Calculated properties

PET-OMat-S (machine-learned potential) run on (0 0 1) C54 TiSi₂ surface (Fddd), 4.3 Å thick film finished: surface energy γ = 1.63 J/m^2
PET-MAD-S 1.6 (machine-learned potential) run on (112̄0) rhombohedral ordered Ba₀.₅Sr₀.₅F₂ surface (R3̄m), 6.4 Å thick film finished: surface energy γ = 0.57 J/m^2
PBE run on (112̄0) rhombohedral Co1 Pd1 surface (R3̄m), 6.7 Å thick film finished: surface energy γ = 1.68 J/m^2
PBE run on CsKF2 (P4/mmm), (110) surface, 8.8 Å film finished: surface energy γ = 0.09 J/m^2